{"compound": "α-cristobalite SiO2(101) with 4.9 single silanols per nm²", "system": "O atom (in a molecule with no bond to the surface; bonded to C; accepting 2 H bonds from O) of intact adsorbed MeCHO, coverage 0.61 per nm²", "method": "r2SCAN ΔSCF on r2SCAN+rVV10 geometries", "remark": "not checked against measurements; at best metastable, as a reacted form is lower", "initial-state part of the O 1s shift (relative to O bonded to C in gaseous MeCHO) [eV]": 1.50}